Calculated properties

We ran PBE on ZrTiSi4 [No. 22] and found that its N(E) within ~0.2 eV of EF is 0.358 states/eV per atom.